First-principles data

antiperovskite Lu3InN [#221]; r2SCAN meta-GGA; principal component of the electric field gradient at the lutetium site: -36.0 ×10²¹ V/m²; (V_xx − V_yy)/V_zz at the Lu site: 0.00; Lu quadrupolar coupling constant C_Q (absolute value): 3037 MHz; highest Lu NQR frequency: 651 MHz; principal component of the electric field gradient at the indium site: 0.00 ×10²¹ V/m²; principal component of the electric field gradient at the nitrogen site: 0.00 ×10²¹ V/m²
C32H24N2O2 [#5]; r²SCAN+rVV10; principal component of the electric field gradient at the oxygen site: -17.4 ×10²¹ V/m²; (V_xx − V_yy)/V_zz at the O site: 0.19; O quadrupolar coupling constant C_Q (absolute value): 10.8 MHz; highest O NQR frequency: 3.21 MHz; principal component of the electric field gradient at the nitrogen site: -7.13 ×10²¹ V/m²; (V_xx − V_yy)/V_zz at the N site: 0.08
Na3Cr(BO3)(PO4) [P21/m]; r²SCAN+U; principal component of the electric field gradient at the chromium site: 2.54 ×10²¹ V/m²; (V_xx − V_yy)/V_zz at the Cr site: 0.50; Cr quadrupolar coupling constant C_Q (absolute value): 9.23 MHz; highest Cr NQR frequency: 4.80 MHz; principal component of the electric field gradient at the boron site: 2.57 ×10²¹ V/m²; (V_xx − V_yy)/V_zz at the B site: 0.36
LaRhPd2Al4 [#166]; r2SCAN meta-GGA; principal component of the electric field gradient at the palladium site: -1.73 ×10²¹ V/m²; (V_xx − V_yy)/V_zz at the Pd site: 0.00; Pd quadrupolar coupling constant C_Q (absolute value): 27.6 MHz; highest Pd NQR frequency: 8.29 MHz
Ni12SnSb3 [#123]; r2SCAN meta-GGA; principal component of the electric field gradient at the tin site: -0.27 ×10²¹ V/m²; (V_xx − V_yy)/V_zz at the Sn site: 0.00
(NH4)2Zn(H2P2O7)2·2H2O [#2]; r²SCAN+rVV10; principal component of the electric field gradient at the nitrogen site: 0.39 ×10²¹ V/m²; (V_xx − V_yy)/V_zz at the N site: 0.84; N quadrupolar coupling constant C_Q (absolute value): 0.193 MHz; highest N NQR frequency: 0.185 MHz; principal component of the electric field gradient at the zinc site: 3.02 ×10²¹ V/m²; (V_xx − V_yy)/V_zz at the Zn site: 0.73
Y2Ru3Ga4 [#69]; r2SCAN meta-GGA; principal component of the electric field gradient at the yttrium site: -3.53 ×10²¹ V/m²; (V_xx − V_yy)/V_zz at the Y site: 0.22; principal component of the electric field gradient at the gallium site: -7.73 ×10²¹ V/m²; (V_xx − V_yy)/V_zz at the Ga site: 0.39; Ga quadrupolar coupling constant C_Q (absolute value): 32.0 MHz; highest Ga NQR frequency: 16.4 MHz
MnFeRu2 [#123]; r2SCAN meta-GGA; principal component of the electric field gradient at the ruthenium site: 1.02 ×10²¹ V/m²; (V_xx − V_yy)/V_zz at the Ru site: 0.05; Ru quadrupolar coupling constant C_Q (absolute value): 11.4 MHz; highest Ru NQR frequency: 3.42 MHz